First-principles data

* Ti3TaRu3Co intermetallic (P4mm, no. 99), neutral missing titanium atom (VTi) (site 3 of 3), 32-atom supercell, referenced to the pure elements: DFT-r2SCAN (remark: doubtful) ΔEf 4.06 eV
* La2Fe2O3S2 (I4/mmm), (100) surface, 5.9 Å film: DFT-r2SCAN net magnetic moment μ 0.89 Bohr magnetons per atom